At the DFT (PBEsol) level, InLiRbCsCl6 (F-43m, cubic) shows a static permittivity of 12.8.